Calculated properties

Compound; Symmetry; System; Method; Computed VBM–CBM gap [eV]
Rh4Zn3As; I4/mmm; -; DFT (r2SCAN); 0.00
ZrSiS4; I41/amd; at a pressure of 2 GPa; hybrid DFT (HSE06); 2.53